compound  symmetry  case  functional  remark  result
CF2 adsorbed on Si-CH3-terminated a-SiO2 (4.1 Si-CH3 nm⁻²)  -  coverage 0.69 per nm², intact  HSE06-D3//r²SCAN+rVV10  not checked against measurements; one small patch, and a learned potential made the glass; at best metastable, as a reacted form is lower in r2SCAN+rVV10  adsorption energy E_ads (negative = exothermic) -0.28 eV
amorphous HfO2 with 6.7 OH per nm²  -  reaction [CH3S]* + Hf(NMe2)4 → NMe2* + [CH3S]Hf(NMe2)3 (Hf(NMe2)4 = tetrakis(dimethylamido)hafnium) at a full inhibitor layer of methanethiol (bound by MeSH + OH* → CH3S* + H2O; 3.3 per nm²), 1.19 nm² cell  optB88-vdW//r²SCAN+rVV10  not checked against measurements; one patch of a glass that a learned potential made; the separated products may be too high  net reaction energy with reactants and products at infinite separation -0.10 eV
substrate-free Hf0.5Zr0.5O2 film with a thickness of 8 cation layers, cut parallel to the (101) plane of the polar Pca21 crystal  -  polar axis c, Hf and Zr in alternate planes, with 1 × (O²⁻ added on the positive face and O²⁻ taken off on the negative face) per 37 Å² cell  one-shot HSE06 on r²SCAN+rVV10 orbitals and geometries  not checked against measurements; it may have no barrier to the lower form; only metastable; the k-mesh can miss a band edge  ionization potential of the positively poled surface 7.51 eV; ionization energy (IE) at the face with negative polarization charge 5.07 eV; P+ surface electron affinity 3.69 eV; electron affinity of the negative polar surface 1.25 eV; calculated VBM–CBM gap (counting any surface states) 3.8 eV
N on O's site in amorphous In-Ga-Zn oxide (In:Ga:Zn = 1:1:2)  -  at an O site originally bonded to Zn at 1.93 Å, Zn at 2.01 Å, In at 2.08 Å, Zn at 2.11 Å  HISS  a learned potential made the glass; not checked against measurements, and a related check on crystals missed; a single hole may be bound too weakly; one site in one model  E_CBM - E(+/0) 1.47 eV; E_CBM - E(0/-) 0.81 eV; E(+/0) - E_VBM 1.96 eV; E(0/-) - E_VBM 2.62 eV
amorphous form of InGaZnO4  -  O atom (neighbours In at 2.11 Å (which has 5 O), In at 2.12 Å (5 O), In at 2.13 Å (5 O); 2.81 Å from the defect) at an O vacancy (charge 0; the missing O was bonded to 1 In, 1 Ga and 1 Zn; nearest metals Ga at 1.7 Å, Zn at 1.8 Å, In at 2.4 Å, Zn at 3.2 Å and In at 3.4 Å)  HSE06 on r²SCAN geometries  such values missed their lab check; a learned potential made the glass  C_Q(¹⁷O) 6.28 MHz; electric-field-gradient (EFG) asymmetry η 0.47
amorphous form of Ga2O3  -  O atom (neighbours Ga at 1.86 Å (which has 5 O), Ga at 1.90 Å (5 O), Ga at 1.91 Å (4 O)), defect-free, quenched sample 1, 1 eV broadening, energy scale calibrated to ZnO's measured peak  r²SCAN with a full core hole  not checked against measurements; a learned potential made the glass  O K-edge absorption intensity at the top of peak 1 of 3 (as a cross section) 1.46 Mb; maximum cross-section σ_max of O K-edge absorption peak 2 of 3 0.84 Mb; σ_peak (O K-edge XAS, peak 3 of 3) 0.76 Mb
wurtzite AlN with Sc on 41.7% of the cation sites  -  (0001) film at -1% biaxial strain, one quasi-random Al28Sc20N48 cell, single domain  r²SCAN+rVV10  not checked against measurements  C11 304 GPa; C12 156 GPa; C13 140 GPa; C33 197 GPa; C44 94 GPa
iron substituting for titanium at the 180-degree domain wall on (100) in tetragonal BaTiO3  -  with a and b clamped to SrTiO3, charge -1, defect at (0.5, 0.5, 0.5) of the non-polar parent's cell, one defect per 65 Å² of wall  r²SCAN on r²SCAN+rVV10 geometries  not checked against measurements; uncorrected for its images' field, which can attract the wall  binding energy between defect and domain wall, E_b > 0 for attraction 0.010 eV; energy difference between the two domains (absolute value) 0.000 eV
Mo(110), with half a layer of O in threefold hollows (2×1)  -  surface Mo atom (bonded to 2 O and 10 Mo, and to Si of the adsorbate; 1.1 Å below the adsorbate-free surface's top heavy atom) beside intact adsorbed Si2H6, coverage 0.89 per nm²  r²SCAN on r²SCAN+rVV10 geometries  partly dissociated, with a bond stretched by over 18%  initial-state Bader charge of Mo (no core hole) 0.64 e; Bader charge on Mo in the core-hole state, including the charge of the hole 0.17 e
Au  No. 225  migration of a lattice Au atom into a neighboring V_Au site, 2.92 Å jump with fractional vector 0, 0.5, 0.5  RPBE + a wind-force scattering model  the same calculation in r2SCAN missed its lab check  electron-wind parameter K = ρZ_wind for I ∥ jump vector, counted negative when the wind drives the atom along the electron flow -79 μΩ·cm
a Si dangling bond (backed by three C) with B in place of the Si near the interface of SiO2 on the polar faces of 4H-SiC  -  0.8 Å into the 4H-SiC from interface 1, the Si face, (0001), of 4H-SiC against SiO2  HISS  one site in one model; not checked against measurements  passivation reaction energy (negative if exothermic) exchanging atoms with α-rhombohedral B and Si (Fermi level at mid-gap of 4H-SiC) -0.28 eV
IrSi  No. 62  free-standing [001] NW (diameter 0.59 nm), 12 atoms per repeat, as Ir6Si6  PBEsol on rescaled r²SCAN geometries  not checked against measurements; partly reconstructed from the ideal cut  formation energy per atom relative to the parent bulk crystal at 0 K 1.582 eV atom⁻¹; excess energy per unit nominal surface area at 0 K 2.64 J m-2
Os  No. 194  free-standing [2-1-10] NW (diameter 0.96 nm), 14 atoms per repeat, 300 K, current along the wire  PBEsol on rescaled r²SCAN geometries  not checked against measurements; functionals differ widely on its moments  ballistic conductance at -0.2 eV relative to the Fermi level 13.8 G₀; ballistic conductance at -0.1 eV relative to the Fermi level 14.9 G₀; ballistic conductance at +0.1 eV relative to the Fermi level 15.5 G₀; ballistic conductance at +0.2 eV relative to the Fermi level 14.3 G₀
adsorbate-free (111) surface of CoSi2 with Si/Co/Si as its top three atomic layers  -  surface Co atom (bonded to 7 Si, and to Si of the adsorbate; 0.5 Å below the adsorbate-free surface's top heavy atom; one of 2 alike) beside reacted Si2H6 (split into SiH3 (on Co) and SiH3 (on Co and Si)), coverage 0.91 per nm²  r²SCAN+rVV10  other products may be lower  minimum bond distance r_min(Co–Si) 2.22 angstrom; longest Co-Si bond distance 2.41 angstrom; surface–adsorbate Co–Si bond length 2.35 angstrom
bare (0001) surface of β-Si3N4  -  band of the scissor of CH2 bonded to C and N (mixed with the antisymmetric deformation of CH3 bonded to C; the higher in wavenumber of 2 such; one mode per cell) at the reacting site after the step Hf(NEtMe)4 → Hf(NEtMe)3* + NEtMe*, 1.5 nm² cell  rev-vdW-DF2  such values missed their lab check in r2SCAN+rVV10; the product may have lower forms  harmonic wavenumber 1437 cm-1
amorphous mixed oxide of indium, gallium and zinc in the atomic proportions 1:2:1  -  Zn atom (neighbours O at 1.94, 2.01 and 2.04 Å; H at 1.67 Å; nearest metal Ga at 2.85 Å; 1.67 Å from the defect) at interstitial H (charge -1; as H on metal; nearest metals Zn at 1.7 Å, Ga at 1.9 Å, Ga at 2.5 Å, Ga at 2.8 Å and Zn at 3.1 Å)  r2SCAN  such values missed their lab check; a learned potential made the glass; usually not the lowest form at this charge; includes a lasting rearrangement of the glass  nuclear quadrupole coupling constant C_Q of ⁶⁷Zn 21.9 MHz; electric-field-gradient (EFG) asymmetry η 0.51